the tool for HSE06 with many-body dispersion predicts that AlPS4 (space group P-42c) (scheme: MBD-FI, parts: chains) has a binding energy E_b between chains in HSE06 without van der Waals corrections of -11 meV/Å.